{"compound": "intermetallic Ru2PtAl3", "space_group": "P4/mmm", "method": "HSE06", "volume per atom [Å^3/atom]": 13.4}
{"compound": "Ta7Fe6", "space_group": "R-3m", "method": "PET-OMat-S (machine-learned potential)", "volume per atom [Å^3/atom]": 14.6}
{"compound": "Ni2PdCuIn8", "space_group": "P422", "method": "vdW-DF2", "volume per atom [Å^3/atom]": 23.1}
{"compound": "Ga6AlAs6Sb", "space_group": "R3m", "system": "+3% biaxial strain in the (11-20) plane", "method": "PBEsol", "volume per atom [Å^3/atom]": 24.6}